Computed values

- Y3Pd2Au3 [P4/mmm]: r²SCAN+rVV10 total magnetic moment per atom 0.00 μB per atom